First-principles data

According to rVV10, Zr3S2Se4 (space group P-3m1) (-2% biaxial strain in the (0001) plane) has a softest optical mode frequency at q = 0 (negative if unstable) of 22.16 1/cm.
At the HSE12s level, FeSi (space group Pm-3m) (-1% biaxial strain in the (110) plane) shows a softest optical mode frequency at q = 0 (negative if unstable) of 314.4 1/cm.
At the PET-OMAD-S (machine-learned potential) level, PtBiTe (space group Pmn2$_{1}$, No. 31) (uniaxially strained by +0.8% along [001]) shows a softest optical mode frequency at q = 0 (negative if unstable) of 45.63 1/cm.
According to rVV10, tellurium trioxide (TeO$_{3}$) (space group Pnnm, No. 58) has a softest optical mode frequency at q = 0 (negative if unstable) of 67.45 1/cm.